With PBEsol, we obtain for HfAl2Si in I4/mmm a wavenumber of the lowest-lying optical phonon at the Brillouin zone centre (negative if imaginary) of 130.6 cm-1, an ab-plane electron-phonon resistivity at 300 K of 22.48 μΩ cm, a phonon-limited electrical resistivity ρc at 300 K of 16.28 μΩ cm, an electron-phonon coupling strength λ of 0.502 and a conduction-electron mean free path at 300 K of 6.711 nm.
With PBEsol, we obtain for Tl2HSBr in No. 11 (+2% uniaxial strain along [100]) a wavenumber of the lowest-lying optical phonon at the Brillouin zone centre (negative if imaginary) of 25.82 cm-1, an average high-frequency dielectric constant of 7.067 and a polarization-averaged long-wavelength refractive index of 2.658.
Calculations on NaNCO in R3m with PBEsol yield a wavenumber of the lowest-lying optical phonon at the Brillouin zone centre (negative if imaginary) of 116.8 cm-1.
Calculations on the cadmium zirconium oxide Cd6ZrO8 in No. 225 with vdW-DF2 yield a wavenumber of the lowest-lying optical phonon at the Brillouin zone centre (negative if imaginary) of 44.80 cm-1.